Calculated properties

Sc$_{3}$TiN$_{4}$ [Pm$\bar{3}$m]; WC; frequency of the lowest Γ-point optical mode (negative values denote imaginary frequencies) 239.0 cm-1